- a single Ir adatom on Ru(0001) under 3% of biaxial compression: r²SCAN+rVV10 (remark: not checked against measurements) Ea for hopping along the fast-diffusion direction 0.397 eV